1. clean W(110) surface, surface W atom (bonded to 10 W, and to 3 C of the adsorbate; level with the adsorbate-free surface's top heavy atom) beside intact adsorbed ZrCp(NMe2)3, coverage 0.88 per nm²: PBEsol ΔSCF on r2SCAN+rVV10 geometries (remark: its lab check passed, but had no case like this; partly dissociated, with a bond stretched by over 18%) W 4f7/2 core-level binding energy (CLBE, Fermi-level reference, aligned to one measured peak) 31.09 eV, tungsten 4f7/2 core-electron binding energy shift (ΔCEBE) from the same level in the substrate -0.30 eV